Computed values

strontium titanium oxide (SrTiO3) in Amm2, pressure: 6 GPa by GGA-PBEsol (remark: doubtful) => distance from strontium to the closest atom in its first coordination shell 2.723 Å, distance from Sr to its farthest first-shell neighbor 2.732 Å
SrZrNi4P4 in C2/m by GGA-PBEsol => distance from strontium to the closest atom in its first coordination shell 2.969 Å, distance from Sr to its farthest first-shell neighbor 3.055 Å
SrGa2As2 in P21/c by GGA-PBEsol => distance from strontium to the closest atom in its first coordination shell 3.132 Å, distance from Sr to its farthest first-shell neighbor 3.934 Å
Sr2TiRuO6 in I4/m, biaxial ε_∥ = -1.6%, (001) plane by GGA-PBEsol (remark: doubtful: the run may have ended in a false, metastable or unconverged electronic or spin state) => distance from strontium to the closest atom in its first coordination shell 2.614 Å, distance from Sr to its farthest first-shell neighbor 2.889 Å
BaSrTi2O6 in R3m, -2% biaxial strain in the (0001) plane by GGA-PBEsol (remark: doubtful) => distance from strontium to the closest atom in its first coordination shell 2.725 Å, distance from Sr to its farthest first-shell neighbor 2.857 Å
Sr6Ru2ZnO12 in C2/m by GGA-PBEsol => distance from strontium to the closest atom in its first coordination shell 2.380 Å, distance from Sr to its farthest first-shell neighbor 2.891 Å
SrTaNb2C6 in Cm by GGA-PBE => distance from strontium to the closest atom in its first coordination shell 2.714 Å, distance from Sr to its farthest first-shell neighbor 2.799 Å